Simulation summary

Experimentally, SiC (phase not stated) has a hole mass of 1 m_e (mean value). We ran WC on SiC (P42/mnm) and found that its orientationally averaged effective hole mass (harmonic average) is 0.571 m0. We ran DFT (PBEsol) on BaPdZnAl intermetallic (R3m, rhombohedral) and found that its elastic stiffness constant C$_{13}$ is 19.93 GPa, its elastic stiffness constant C$_{33}$ is 80.63 GPa, its elastic stiffness constant C$_{44}$ is 8.49 GPa, its polycrystalline Poisson's ratio ν (Hill average) is 0.336, its v$_{L}$ (polycrystal) is 3.710 km s⁻¹ and its transverse acoustic velocity v$_{T}$ in polycrystalline form is 1.842 km s⁻¹. We ran r2SCAN meta-GGA on the (100) surface of Cu2SiTe3 (Imm2) (6.3 Å film) and found that its mean NN distance is 2.496 angstrom, its separation of the film's two opposite outermost atomic planes is 4.685 angstrom and its separation of the closest pair of atoms is 2.324 angstrom. When MnFe4Ni2Ga (Amm2) is calculated with r2SCAN meta-GGA (remark: doubtful), the V/N is 12.2 Å³/atom. We ran r2SCAN meta-GGA on BCaN$_{3}$Sr$_{2}$ (110) (P4/mmm, tetragonal) (film thickness 13.0 Å) and found that its ionisation energy is 2.54 eV. When C-site N ($\mathrm{N_{C}}$) (site 1 of 8) in C$_{4}$NbSi$_{3}$ (Pm, monoclinic) (site fraction 1/16) is calculated with DFT (PBEsol), the ΔE$_{sub}$ is -1.89 eV. When Fe$_{4}$Ni$_{3}$ intermetallic (R3m, rhombohedral) is calculated with DFT (PBEsol), the V/N is 10.9 Å³/atom. When GeMoSi (I4mm, tetragonal) is calculated with r2SCAN+rVV10, the density of states within about 0.4 eV of the Fermi energy is 0.131 states/eV per atom. When a neutral I vacancy (site 2 of 2) in Cs2NbClI5 (I4mm) (36-atom cell) is calculated with r2SCAN meta-GGA, the average nearest-neighbor outward relaxation at the defect site is 0.195 angstrom and the maximum atomic displacement in the host lattice is 1.351 angstrom. When a (101)-oriented surface of CrCuAl intermetallic (P4/nmm, tetragonal) (film thickness 8.3 Å) is calculated with r2SCAN meta-GGA, the mean NN distance is 2.383 angstrom, the separation of the film's two opposite outermost atomic planes is 7.359 angstrom and the separation of the closest pair of atoms is 2.164 angstrom. When Hg-site Cu ($\mathrm{Cu_{Hg}}$) in Ag$_{2}$GeHgSe$_{2}$Te$_{2}$ (C2, monoclinic) (site fraction 1/4) is calculated with r2SCAN meta-GGA, the unit-cell edge length a is 13.80 angstrom, the lattice parameter b is 6.041 angstrom, the c-axis length is 6.034 angstrom, the average nearest-neighbor distance at the 4-coordinate dopant site is 2.548 angstrom and the volumetric strain based on volume per atom is -2.192 %. When a neutral Ta vacancy defect ($\mathrm{Vac_{Ta}}$) (13-fold site) in tantalum antimonide Ta$_{5}$Sb$_{4}$ (I4/m, tetragonal) (27-atom cell, Sb-rich growth conditions) is calculated with r2SCAN+SOC (remark: doubtful: it includes the strain energy of another functional's geometry), the defect formation energy is 1.41 eV. We ran OFR2 on Cd$_{4}$S$_{2}$SeTe (Cm, monoclinic) and found that its orientationally averaged effective hole mass (harmonic average) is 0.275 m0 and its energy of mixing ΔE$_{mix}$ (reference states: Cd$_{4}$S$_{3}$Se and Cd$_{4}$Te$_{3}$Se, both in space group Cm) is 19.07 meV/atom. We ran HSE06 hybrid DFT on the ytterbium aluminum germanide YbAl$_{2}$Ge$_{2}$ (P$\bar{3}$m1, trigonal) (remark: doubtful: it includes the strain energy of another functional's geometry) and found that its E$_{form}$ is -0.43 eV atom⁻¹. We ran DFT (PBEsol) on KRb3Ge2I8 (Amm2) (remark: doubtful: it relaxed to a cell whose proportions differ from the given one's by over 8%) and found that its CBM effective mass is 0.13 m0. We ran DFT (PBEsol) on the magnesium lead sulfide MgPb$_{3}$S$_{4}$ (C2/m, monoclinic) and found that its unit-cell edge length a is 6.973 angstrom, its lattice parameter b is 4.033 angstrom and its c-axis length is 26.95 angstrom. When GeO$_{4}$Sr$_{2}$ (010) (Fddd, orthorhombic) (film thickness 5.2 Å) is calculated with HISS, the ionisation energy is 7.14 eV. We ran optB86b-vdW on Y$_{4}$Fe$_{4}$InGa intermetallic (C2/m, monoclinic) (remark: doubtful: it includes the strain energy of another functional's geometry) and found that its energy of mixing ΔE$_{mix}$ (reference states: Y$_{2}$Fe$_{2}$In and Y$_{2}$Fe$_{2}$Ga, both in space group Cmmm) is 7.716 meV/atom. When W-site As ($\mathrm{As_{W}}$) in wolframite-type MgO$_{4}$W (P2/c, monoclinic) (site fraction 1/8) is calculated with r2SCAN meta-GGA (remark: doubtful: two programs disagree under PBEsol), the ΔE$_{sub}$ is 6.52 eV. When Ti$_{4}$In$_{9}$Hg intermetallic (Pm, monoclinic) (near configuration) is calculated with r2SCAN meta-GGA, the minimum distance between the two mercury atoms is 3.012 angstrom. We ran HSE06 hybrid DFT on S-site As ($\mathrm{As_{S}}$) (site 4 of 4) in lead tin sulfide Pb$_{6}$SnS$_{7}$ (Immm, orthorhombic) (site fraction 1/14) and found that its computed gap between the highest occupied and lowest unoccupied levels is 0.000 eV. When the hafnium nickel phosphide Hf$_{2}$NiP (P2$_{1}$/m, monoclinic) is calculated with DFT (PBEsol), the unit-cell edge length a is 5.132 angstrom, the lattice parameter b is 3.563 angstrom, the c-axis length is 7.342 angstrom, the density is 11.75 g/cm3, the mean NN distance is 2.458 angstrom and the β (conventional cell) is 109.8 °. We ran HSE06@PBE on a (001)-oriented surface of magnesium indium bromide MgInBr$_{3}$ (Pnma, orthorhombic) (film thickness 15.1 Å) and found that its ionisation energy is 6.15 eV. We ran DFT-LDA on Cl substituting for Se (site 1 of 3) in Cd2Hg2SSe3 (Pm) (1 in 12) and found that its computed gap between the highest occupied and lowest unoccupied levels is 0.000 eV.